DFT results

- regular Ge-Ge bond site near the interface in model 2 of the GeO₂/Ge(001) stack, 0.0 Å into the Ge from interface 1, at a site bonded to 3 Ge + 1 O: HISS (remark: one site in one model; shallow levels aren't counted) equilibrium charge state for any Fermi level position in the Ge gap 0.00 e